Computed values

r2SCAN+SOC gives C2Hf3N2Ti (space group P4/mmm) a density of states within about 0.4 eV of the Fermi energy of 0.274 states/eV per atom.
HISS+SOC predicts that the (010) Al3As2In2P3 surface (space group Cm) (8.1 Å thick) has a calculated minimum direct band gap of 2.433 eV.
PBEsol+DMFT gives Cr5N4Nb3 (space group P4mm) a largest local d moment surviving at long times in the paramagnet of 2.459 μB and a largest instantaneous d-shell moment m_inst of 2.920 μB.
MS2 gives Cu3Al3SiSe8 (space group P-4) (remark: doubtful: it includes the strain energy of another functional's geometry) an E_form of -0.59 eV/atom.
PET-MAD-S 1.6 (machine-learned potential) predicts that YAg3Pd8Bi4 (space group I4/mmm) (remark: doubtful: it relaxed to a cell whose proportions differ from the given one's by over 8%) has a bulk modulus K of 108 GPa.
DFT-PBEsol gives neutral antisite Cl on the Br sublattice (ClBr) in Br2Cl4Tl2W (space group C2/m) (36-atom simulation cell) a density of states within about 0.4 eV of the Fermi energy of 0.766 states/eV per atom.
MACE-MPA-0 (machine-learned potential) gives Ge at the O position (GeO) in corundum-type Ga2O3 (1/24 substitution) a substitution energy E_sub of 8.10 eV.
SevenNet-l3i5 (machine-learned potential) predicts that a neutral Co interstitial in Zr6CoAs2 (space group P31m) (27-atom cell, from the pure elements) (remark: doubtful) has a ΔE_f of 1.05 eV.